First-principles data

VRh8 in I4/mmm / DFT-LDA / density of states within about 0.2 eV of the Fermi level 1.111 states/eV per atom
ordered SrSe0.25Te0.75 in Cmmm, orthorhombic, ε_[100] = -2.4%, uniaxial / DSH / calculated band gap 2.9 eV
IrSnS4 (iridium tin sulfide) in P2/m, monoclinic / HSE06+D3(BJ) / volume 18 Å³/atom
Cu3AgSn2S4Se2 in P1 / PET-OMat-S (machine-learned potential) / volume 23 Å³/atom
Sc2ZrPd intermetallic in P4/mmm, tetragonal / PET-OMAD-S (machine-learned potential) / volume 20 Å³/atom
ordered Rb2Zr0.5Ti0.5Bi2 in I222, orthorhombic / HSE06 hybrid DFT / elastic Debye temperature 103.6 K
Cd2LaPt intermetallic in Cmcm, orthorhombic / HSE06 hybrid DFT / lowest optical phonon at the zone centre (negative if imaginary) 61.13 cm⁻¹
TaCo4Au in F-43m / HSE06 hybrid DFT / calculated band gap 0.0 eV
ordered In0.25Ga0.75As0.25Sb0.75 in Amm2, orthorhombic / AM05 / energy of formation -0.2 eV/atom
K2CuC2O6 in Fdd2, orthorhombic, pressure: 3 GPa / HSE06 hybrid DFT / net moment 0.1 μB/atom
NaLiMnS2 in Cm / B3PW91 / largest spin moment on one atom 4.372 μB
CO2 in P42/mnm / MS2 / calculated band gap 7.0 eV